1. [Ba(C₂H₄NO₂)(H₂O)₈]+ in water, distorted tricapped trigonal prismatic, singlet, ligand bound by 1 carboxyl O; ligand, in any protonation state: glycinate: ωB97M-V/SMD//B3LYP-D4 with no outer waters Wiberg bond index between Ba and the carboxyl O of the ligand 0.04, Ba–Ow Wiberg bond index (min) 0.03, greatest Ba–Ow Wiberg index among the water ligands 0.04